Calculated properties

1. Ga-Zn-O in the amorphous phase (Ga:Zn at. ratio 1:2), Zn atom (neighbours O at 1.86, 1.90, 2.02 and 2.13 Å; nearest metal Zn at 2.91 Å), pristine, quenched model 3: DFT-r2SCAN (remark: not checked against measurements; a learned potential made the glass) initial-state Zn 1s binding-energy shift (relative to its element's mean in the defect-free film) -0.52 eV
2. In-Zn-O in the amorphous phase (In:Zn at. ratio 1:2), Zn atom (bonded to 4 O; 3.16 Å from the defect) at an O vacancy holding one H (charge +1; as H on metal; the missing O was bonded to 4 Zn; nearest metals Zn at 1.9 Å, Zn at 1.9 Å, Zn at 2.4 Å, Zn at 3.1 Å and Zn at 3.2 Å): DFT-r2SCAN (remark: not checked against measurements; a learned potential made the glass; without the cell's charged background, about 0.2 eV higher per unit of positive charge; with the core hole its sign may differ) initial-state Zn 1s binding-energy shift (relative to its element's mean in the defect-free film) -0.01 eV, initial-state Zn 1s binding-energy shift (relative to the same atom without the defect) -0.08 eV